Computed values

Formula & System & Method & Remark & Core-level Al 2p3/2 binding-energy shift (relative to the substrate's own line) [eV] \\
\hline
F-terminated amorphous Al2O3 (7.2 F nm⁻²) & surface Al atom (bonded to F and 4 O, and to F of the adsorbate; 1.9 Å below the adsorbate-free surface's top heavy atom) beside intact adsorbed hexafluorobutadiene, coverage 0.90 per nm² & HSE06 ΔSCF on r2SCAN+rVV10 geometries & its lab check passed, but had no case like this; one small patch, and a learned potential made the glass; the surface is metastable, as it has a lower form & 0.88 \\